Simulation summary

Cd3Zn2Te3Se2 in No. 8 by DFT (PBEsol) → m_e* 0.06 m₀